{"compound": "Ga4Al4P3As5", "space_group": "Cm", "system": "on the lattice of In4Al4P3As5", "method": "DFT (r2SCAN)", "calculated minimum vertical band gap [eV]": 1.186}
{"compound": "ZnBaOSe", "space_group": "Cmcm", "method": "TPSS", "calculated minimum vertical band gap [eV]": 1.952}
{"compound": "sulfur", "space_group": "Cmcm", "system": "under an applied pressure of 6 GPa", "method": "TPSSh", "calculated minimum vertical band gap [eV]": 1.428}
{"compound": "Na2CaZnF6", "space_group": "Fm-3m", "method": "hybrid DFT (HSE06)", "calculated minimum vertical band gap [eV]": 6.907}